## orthorhombic magnesium selenite (MgSeO₃) (space group Pnma, orthorhombic), (100) facet, 5.9 Å thick film
DFT-HSE06 results
ionization energy: 7.5 eV

## monoclinic GeN₂OSi (space group Cc, monoclinic)
MS1 results
remark: doubtful: it includes the strain energy of another functional's geometry
heat of formation: -1.2 eV atom⁻¹